{"formula": "triclinic Mn3SiBi2", "sg": "P-1, triclinic", "xc": "r²SCAN+rVV10", "E_f [eV atom⁻¹]": -0.15}
{"formula": "SrMg2Ge", "sg": "Cmcm", "xc": "r²SCAN", "E_f [eV atom⁻¹]": -0.40}
{"formula": "monoclinic Ti2MoAs5", "sg": "Cm, monoclinic", "xc": "r²SCAN+rVV10", "E_f [eV atom⁻¹]": -0.57}
{"formula": "rhombohedral Fe5Pt2", "sg": "R-3m, rhombohedral", "xc": "r²SCAN", "E_f [eV atom⁻¹]": -0.19}
{"formula": "monoclinic Ga2TaO3", "sg": "P2, monoclinic", "xc": "r²SCAN", "E_f [eV atom⁻¹]": -2.04}
{"formula": "tetragonal Ni5SbS2", "sg": "I4/mmm, tetragonal", "xc": "r²SCAN", "E_f [eV atom⁻¹]": -0.29}
{"formula": "tetragonal Rb2SCl4", "sg": "I4/mmm, tetragonal", "xc": "r²SCAN+rVV10", "E_f [eV atom⁻¹]": -1.41}
{"formula": "orthorhombic Y3CuAs2O2", "sg": "Pnma, orthorhombic", "xc": "r²SCAN+rVV10", "E_f [eV atom⁻¹]": -2.37}
{"formula": "Mg6Sn5P12", "sg": "I-43m", "xc": "r²SCAN", "E_f [eV atom⁻¹]": -0.20}
{"formula": "ZnAl2B2ON4", "sg": "P21", "xc": "r²SCAN", "E_f [eV atom⁻¹]": -1.52}
{"formula": "Cr2VO5", "sg": "Cm", "xc": "r²SCAN+U", "E_f [eV atom⁻¹]": -2.18}
{"formula": "orthorhombic CaBiFeB2O7", "sg": "Cmm2, orthorhombic", "xc": "r²SCAN", "E_f [eV atom⁻¹]": -2.30}
{"formula": "Bi2SnTe5", "sg": "Pm", "xc": "r²SCAN+rVV10", "E_f [eV atom⁻¹]": -0.22}
{"formula": "tetragonal FeCoIr2", "sg": "P4mm, tetragonal", "xc": "r²SCAN", "E_f [eV atom⁻¹]": -0.03}
{"formula": "triclinic Y2BiO5", "sg": "P-1, triclinic", "xc": "r²SCAN+rVV10", "E_f [eV atom⁻¹]": -2.90}
{"formula": "orthorhombic Mn3Fe13", "sg": "Amm2, orthorhombic", "xc": "r²SCAN", "E_f [eV atom⁻¹]": 0.08}